Q: What does DFT (r2SCAN) give for Au4Ag3In2 in C2/m?
A: The bulk modulus is 112 GPa.

Task: estimate the DFT (r2SCAN) result for Zr_Nb in β-Nb2C (1 in 18).
Answer: lattice constant a 5.446 Å, lattice constant c 4.971 Å, mean distance from the doped site to its 3 nearest neighbours 2.268 Å and change in volume per atom 1.040 %